VMo2 (space group C2/m, monoclinic)
functional: DFT (PBEsol)
lowest optical phonon at the zone centre (negative if imaginary): 188.4 cm⁻¹

AgCuCdSiSe4 (space group I-4, tetragonal), +3.6% strain along the [110] axis, no transverse cell relaxation
functional: hybrid DFT (HSE06)
lowest optical phonon at the zone centre (negative if imaginary): 40.61 cm⁻¹

CrB-type YGe (space group Cmcm, orthorhombic), biaxially strained by +1.6% in the (001) plane, cell otherwise fixed
functional: hybrid DFT (HSE06)
lowest optical phonon at the zone centre (negative if imaginary): 104.3 cm⁻¹

In2Al5As4Bi3 (space group R3m, rhombohedral), in the In2Al5As4Sb3 lattice
functional: PET-MAD-S 1.6 (machine-learned potential)
lowest optical phonon at the zone centre (negative if imaginary): 19.67 cm⁻¹

ZrPtGe (space group P-62m, hexagonal)
functional: DFT (PBEsol)
lowest optical phonon at the zone centre (negative if imaginary): 42.18 cm⁻¹

Ba3In4O9 (space group R3, rhombohedral)
functional: DFT (r2SCAN)
lowest optical phonon at the zone centre (negative if imaginary): 40.85 cm⁻¹
mean electronic relative permittivity: 4.301
long-wavelength refractive index (mean over directions): 2.074
birefringence (extraordinary less ordinary index): 0.042

LiNi2Si (space group Fm-3m, cubic)
functional: WC
lowest optical phonon at the zone centre (negative if imaginary): 217.6 cm⁻¹

Al4O4I3Br (space group Cm, monoclinic)
functional: r2SCAN+D3(BJ)
lowest optical phonon at the zone centre (negative if imaginary): -54.87 cm⁻¹

Zr2RuAl3 (space group R-3m, rhombohedral)
functional: hybrid DFT (HSE06)
lowest optical phonon at the zone centre (negative if imaginary): 107.8 cm⁻¹

CaSnSeO6 (space group P312, trigonal)
functional: DFT (PBEsol)
lowest optical phonon at the zone centre (negative if imaginary): 124.6 cm⁻¹
mean electronic relative permittivity: 3.754
long-wavelength refractive index (mean over directions): 1.938
birefringence (extraordinary less ordinary index): -0.206

Hg3In3As2PSe3 (space group Cm, monoclinic), (010) biaxial strain, ε = +3%
functional: PET-MAD-S 1.6 (machine-learned potential)
lowest optical phonon at the zone centre (negative if imaginary): 29.68 cm⁻¹

cubic Nb3Sn, -2% uniaxial strain parallel to [111]
functional: DFT (PBEsol)
lowest optical phonon at the zone centre (negative if imaginary): 88.55 cm⁻¹

LuWO4 (space group P2/c), +0.8% biaxial strain in the (010) plane
functional: DFT (PBEsol)
lowest optical phonon at the zone centre (negative if imaginary): 77.73 cm⁻¹

Be3ZnS2Se2 (space group R3m, rhombohedral)
functional: DFT (PBEsol)
lowest optical phonon at the zone centre (negative if imaginary): 58.89 cm⁻¹
mean electronic relative permittivity: 6.026
long-wavelength refractive index (mean over directions): 2.455
birefringence (extraordinary less ordinary index): 0.018

YInSe3 (space group R3m, rhombohedral)
functional: MACE-MPA-0+D3(BJ) (machine-learned potential)
lowest optical phonon at the zone centre (negative if imaginary): 31.38 cm⁻¹

Al3N2P (space group P3m1, trigonal), +3% shear deformation between [0001] and [11-20]
functional: SevenNet-0 (machine-learned potential)
lowest optical phonon at the zone centre (negative if imaginary): 57.30 cm⁻¹